When PdCrO4 [Cmcm] is calculated with r2SCAN+rVV10, the total magnetic moment per atom is 0.00 μ_B/atom. We ran HSE06 hybrid DFT on ferroelectric CDP and found that its calculated min. direct gap is 7.16 eV.